{"formula": "Si4O7Te", "sg": "Cm", "case": "(10-1) surface", "xc": "r2SCAN+rVV10", "semilocal IP [eV]": 6.29, "E_vac − E_CBM (semilocal DFT) [eV]": 2.40}
{"formula": "Bi3AlO6", "sg": "P1", "xc": "r2SCANh", "calculated band gap [eV]": 3.94}